{"formula": "Mg3IrCu2", "sg": "P-3m1", "xc": "DFT-PBEsol", "ΔHf [eV atom⁻¹]": -0.15}
{"formula": "Sr2MgIr4Ge3", "sg": "P-4m2", "xc": "optB88-vdW", "DOS within ~0.4 eV of EF [states/eV per atom]": 0.382}
{"formula": "(010) In4GaAs3Sb2 surface", "sg": "Cm", "case": "8.7-Å-thick slab", "xc": "hybrid DFT (HSE06)", "ionization energy [eV]": 5.12}
{"formula": "ZrSb", "sg": "Cmcm", "case": "neutral point defect V_Sb (9-fold site), 36-site supercell", "xc": "r2SCAN+D3(BJ)-ATM", "DOS within ~0.4 eV of EF [states/eV per atom]": 0.579}
{"formula": "Hf2TiS6", "case": "sheet", "xc": "DFT (LDA)", "ionization energy [eV]": 6.39}
{"formula": "SnGeSiO6", "sg": "P312", "case": "(11-20) surface, 7.2 Å film", "xc": "DFT-PBEsol", "remark": "doubtful: this method may have relaxed the cell to another structure than the given one", "surface energy [J m-2]": 1.56}
{"formula": "HfS2", "sg": "Fd-3m", "case": "neutral point defect V_S, 24-atom host supercell, S-rich regime", "xc": "vdW-DF", "remark": "doubtful: it includes the strain energy of another functional's geometry", "formation enthalpy [eV]": 4.22}
{"formula": "NiZn13", "sg": "C2/m", "xc": "PET-OMat-S (machine-learned potential)", "remark": "without LO-TO splitting", "highest Γ-point phonon frequency [cm-1]": 220}
{"formula": "(11-20) HfTaCN surface", "sg": "R-3m", "case": "6.3-Å-thick slab", "xc": "DFT-PBEsol", "WF [eV]": 3.78}
{"formula": "Hf2Fe3Sn", "sg": "P63/mmc", "xc": "PET-OMat-S (machine-learned potential)", "remark": "without LO-TO splitting", "highest Γ-point phonon frequency [cm-1]": 309}
{"formula": "(11-20) YPt2Al surface", "sg": "R-3m", "case": "4.3-Å-thick slab", "xc": "SevenNet-l3i5 (machine-learned potential)", "surface energy [J m-2]": 1.21}
{"formula": "CrRh2Ni5", "sg": "Pbam", "xc": "BEEF-vdW", "DOS within ~0.4 eV of EF [states/eV per atom]": 1.522}
{"formula": "MgRh2PdB", "sg": "P4/mmm", "case": "neutral point defect B_Pd, 30-atom supercell, referenced to the pure elements", "xc": "DFT-PBEsol", "formation enthalpy [eV]": 0.39}
{"formula": "Rh5Sn3", "sg": "Cmmm", "case": "point defect Sb_Sn (8-fold site), 1 of 12 replaced", "xc": "DFT-PBEsol", "ΔE_sub [eV]": 0.13}
{"formula": "(001) Co8Al surface", "sg": "I4/mmm", "case": "5.2-Å-thick slab", "xc": "DFT-PBEsol", "DOS within ~0.2 eV of EF [states/eV per atom]": 1.348, "spin polarization around the Fermi energy [%]": -75.64, "maximum site-projected spin moment [μB]": 1.781}
{"formula": "Sc3Zn4Si2", "sg": "P-62m", "xc": "PET-OMat-S (machine-learned potential)", "c44 [GPa]": 79.45, "Poisson's ratio (Voigt–Reuss–Hill average)": 0.234, "longitudinal acoustic velocity (polycrystalline average) [km s⁻¹]": 5.783, "polycrystalline shear wave velocity [km s⁻¹]": 3.410, "Debye temperature derived from elastic moduli [K]": 438.8}